Simulation summary

r2SCAN+rVV10 predicts that Si(100)-(2×1), with one H on each dimer atom, after adsorbing 2.5 HF per nm² (1.18 nm² cell) (remark: a rebuilt layer, which a real surface needn't reach; this method missed its lab check on level shifts) has a VBM of the upper half of the slab vs. vacuum of -5.64 eV and a conduction band minimum of the slab's upper half relative to vacuum of -4.04 eV.
PBEsol ΔSCF on r2SCAN+rVV10 geometries gives an O atom (bonded to 3 Al of the surface) of the adsorbed product of the step OMe* → O* + CH3* (earlier: OMe is adsorbed alone) on bare Al(111) (coverage 0.91 per nm²) (remark: its lab check passed, but had no case like this; the product may have lower forms) an O 1s core-level binding energy relative to E$_F$ (calibrated against one experimental peak) of 531.09 eV.
LAK on r2SCAN geometries predicts that Si-substituted R3m InGaZnO$_4$ (Ga-site fraction 4%, dopant density 4.9×10²⁰ cm⁻³) (crystal with Ga and Zn in separate layers, periodic array of neutral dopants, at the undoped r2SCAN lattice, no spin-orbit coupling) (remark: the same calculation in HSE06 missed its lab check) has a calculated bandgap shift upon doping, measured between the host-like band edges of -0.006 eV.
DD-PBE0 on HSE06 geometries gives a nearest-neighbor Fe$_{\mathrm{Ga}}$–S$_{\mathrm{O}}$ pair in beta-Ga$_2$O$_3$ (space group #12) (charge +2, spin 5/2, on the O site with 3 Ga at a mean 1.91 Å and the Ga site with 6 O at a mean 2.00 Å, about C1 symmetry, nucleus: Ga with 4 O at 1.84 to 1.86 Å, 3.37 Å from the atom with the most spin) (remark: the sign means little, as η is near 1) a nuclear quadrupole coupling constant (NQCC) of gallium-69 of -14.0 MHz.
r2SCAN+rVV10//rev-vdW-DF2 predicts that the HfSi(210) surface reaction SiH$_3$OCH$_3$* → SiH$_2$OCH$_3$* + H* (Si-terminated slab, cell edges b < c < a) (remark: the same calculation in rev-vdW-DF2 missed its lab check) has an E$_a$ from the adsorbed reactant of 0.19 eV and a TS energy vs. gas-phase reactant of -1.60 eV.
DFT-PBEsol gives perovskite BaTiO$_3$ with 1 Al and 1 Nb both substituting for Ti per 8 formula units (lowest arrangement found, stress-free, space group Cm, pseudocubic axes a ≤ b ≤ c) (remark: the same calculation in r2SCAN+rVV10 missed its lab check; the cell is polar, so this may be a frozen ferroelectric's response) an a-axis soft-mode frequency of 141 cm⁻¹, a frequency of the b-polarised soft phonon of 141 cm⁻¹, a soft phonon frequency for polarization along c of 165 cm⁻¹, an a-axis soft-mode contribution normalized to the a-axis ionic dielectric constant of 0.15, a ratio of the soft-mode dielectric strength to the ionic permittivity along b of 0.15 and a fractional soft-mode contribution to ε$_{ion}$ along c of 0.20.
binary-encounter-Bethe (BEB) theory on G0W0 levels//ωB97X-D3(BJ) gives gaseous Rh(C5Me5)(cod) (name: (1,5-cyclooctadiene)(pentamethylcyclopentadienyl)rhodium) (remark: not checked against measurements) a rate coefficient for ionization by electron impact (Maxwell–Boltzmann distribution, k_BT_e = 2 eV) of 3.4e-15 m³/s, a rate coefficient for ionization by electron impact (Maxwell–Boltzmann distribution, k_BT_e = 3 eV) of 1.9e-14 m³/s, a rate coefficient for ionization by electron impact (Maxwell–Boltzmann distribution, k_BT_e = 5 eV) of 9.9e-14 m³/s and a rate coefficient for ionization by electron impact (Maxwell–Boltzmann distribution, k_BT_e = 10 eV) of 4.5e-13 m³/s.
PBEsol + Kubo-Greenwood predicts that random substitution of cobalt by iridium in CoSi$_2$ (space group #225) (2.9 per 100 lattice sites, or 9% of the Co sites, atoms at rest, averaged over directions) (remark: the extrapolation to zero broadening is over 20% unsure) has a residual electrical resistivity of 7.0 μΩ-cm and a ratio of residual resistivity ρ$_0$ to defect content of 2.4 μΩ cm per % of sites.
DD-PBE0 on HSE06 geometries predicts that Re$_{\mathrm{Ga}}$ in GaN (charge +3, spin 1/2, about Cs symmetry, nucleus: Ga with 4 N at 1.91 to 2.09 Å, 3.29 Å from the atom with the most spin) has a nuclear quadrupole coupling constant (NQCC) of gallium-69 of 48.7 MHz and a net spin within the atom's Voronoi cell of 0.002 electrons.
DFT (r2SCAN) gives an In atom (bonded to 7 O; 2.66 Å from the defect) at interstitial H (charge +1; as a hydroxyl; nearest metals Ga at 2.4 Å, Ga at 2.5 Å, In at 2.6 Å, In at 2.6 Å and In at 2.7 Å) in amorphous oxide of In and Ga in the atomic ratio 1:1 (remark: such values missed their lab check, which had only other elements; a learned potential made the glass; the sign means little, as η is near 1) an indium-115 quadrupolar coupling C_Q of -96 MHz and an EFG asymmetry parameter η of 0.95.
HSE06 on r2SCAN geometries predicts that a Zn atom (bonded to 3 O and 1 H; to 4 O without the defect; 1.77 Å from the defect) at an O vacancy holding one H (charge +1; as H on metal; the missing O was bonded to 1 Ga and 3 Zn; nearest metals Ga at 1.7 Å, Zn at 2.0 Å, Zn at 2.1 Å, Zn at 2.6 Å and Zn at 3.4 Å) in amorphous In-Ga-Zn oxide (In:Ga:Zn = 1:3:6) (remark: such values missed their lab check; a learned potential made the glass; the sign means little, as η is near 1) has a ⁶⁷Zn quadrupole coupling constant (C_Q) of -27.8 MHz.
r2SCAN+rVV10 predicts that the band of the O-H stretch of hydrogen-bonded OH bonded to Ga and In (the lower in wavenumber of 2 such; one mode per cell) at the reacting site after the step O-H* + O-WF5* → (O)2WF4* + HF (earlier: WF6 binds at O-H and loses F as HF) on a-InGaZnO$_4$ surface at a coverage of 6.9 OH/nm² (1.2 nm² cell) (remark: such values missed their lab check in r2SCAN+rVV10; one small patch, and a learned potential made the glass; the product may have lower forms) has a harmonic vibrational frequency of 3180 cm⁻¹ and a harmonic frequency ω of the deuterated analog (D for H) of 2323 cm⁻¹.